First-principles data

fluorinated monoclinic HfO2(-111), with 18.3 F per nm², reaction Hf(CH3)* + 3 F* → Hf vacancy + HfF3(CH3)(g) at a top Hf atom (originally bonded to already come out onto the surface, 6.3 Å from its site, and has 6 F), in a rebuilt form of the surface, 1.31 nm² cell; RPBE//r²SCAN+rVV10 (remark: not checked against measurements; the surface has many rebuilt forms, and lower ones may exist; the surface is metastable, as it has a lower form); E_des of the etch product: 0.92 eV